Calculated properties

## RhCu6Pt in P-6m2
DFT (PBEsol) results
lowest ω_opt(Γ) (< 0 if imaginary): 68.31 cm⁻¹

## tetragonal CaMgFeGa2 in P4/mmm
PET-OMat-S (machine-learned potential) results
remark: not the ground state
lowest ω_opt(Γ) (< 0 if imaginary): 48.87 cm⁻¹